Computed values

We ran TPSS on Nb (space group Fm-3m) (remark: doubtful) and found that its near-Fermi-level density of states (DOS, window half-width ≈ 0.2 eV) is 1.500 states/eV per atom.
We ran HSE03 on a 2D slab of FeCl2 (with the lattice vectors of FeBr2) (remark: doubtful: the run may have ended in a false, metastable or unconverged electronic or spin state) and found that its calculated energy gap is 0.00 eV.